First-principles data

Task: estimate the DFT-HSE06 result for VCsS2O8 in P-3.
Answer: calculated occupied-unoccupied gap 3.200 eV and largest on-site spin moment 1.670 μ_B

Task: estimate the DFT-r2SCAN result for the neutral silicon vacancy (VSi) in AlPt5Si in P4/mmm (28-atom cell, from the pure elements) (remark: doubtful).
Answer: formation energy 4.4 eV